At the GGA-PBEsol level, the (110) Al2NiRu surface in P4/mmm (10.5 Å film) shows a density of states within about 0.2 eV of the Fermi level of 0.566 states/eV per atom.

According to optB86b-vdW, a tantalum-on-tungsten substitution in a sheet of tungsten ditelluride (WTe2) (25% Ta) has a work function of 4.83 eV.

According to WC, the (10-10) surface of HfTa2C3 in P-3m1 (8.3 Å film) has a calculated band gap of 0.00 eV.

According to GGA-PBE, NiSi in Pmmn has a density of states within about 0.2 eV of the Fermi level of 0.274 states/eV per atom and a mean Fermi velocity of 5.869 10⁵ m/s.

At the GGA-PBE level, Ga2AsSb in P3m1 shows a volume of 26.8 Å³ per atom.

According to GGA-PBE, Ag substituting for Bi in KBi2 in Fd-3m (1 in 16) (remark: doubtful: the k-mesh, or the interpolation on it, may be too coarse) has a density of states within about 0.4 eV of the Fermi level of 0.307 states/eV per atom.

According to PBEsol+D3(BJ), the (100) AlGa2As3 surface in Imm2 (6.1 Å film) has an ionization potential of 5.10 eV.

At the revPBE+D3(BJ) level, a carbon-on-nitrogen substitution (site 4 of 6) in AlInN2 in Cm (1 in 18) shows a calculated widest gap near the Fermi level of 0.589 eV and a calculated gap between filled and empty levels of 0.000 eV. In experiments on Al0.5In0.5N (alloy, wurtzite, P63mc), the optical gap is 2.56 eV (film, sputtered on sapphire, degenerate n-type 10^20-10^21 cm-3, Burstein-Moss shifted).

At the PBE+rVV10L level, VNbTiHfO8 in Cm shows a net moment of 0.17 μB per atom.

According to WC, the (11-20) surface of dicalcium nitride (Ca2N) in R-3m (10.7 Å film) has a density of states within about 0.2 eV of the Fermi level of 0.358 states/eV per atom.

According to PW91, NbBiK2O6 in Fm-3m (remark: doubtful: it includes the strain energy of another functional's geometry) has an energy of formation of -1.82 eV per atom.

According to PET-MAD-S 1.6 (machine-learned potential), the (110) surface of magnesium tungstate (MgWO4) in I4_1/amd (9.5 Å film) has a surface energy of 0.59 J/m².